Simulation summary

grain boundary diffusion of Cl along the Σ7 (321)[-111] symmetric tilt boundary in fcc Rh | RPBE (remark: the same calculation in r2SCAN missed its lab check) | energy of substitutional Cl relative to the lowest-energy Cl configuration there 0.00 eV | energy of the Cl–vacancy complex on Rh sites above the most stable Cl configuration there 0.10 eV | Cl interstitial(cy) energy relative to the Cl ground-state configuration there 1.27 eV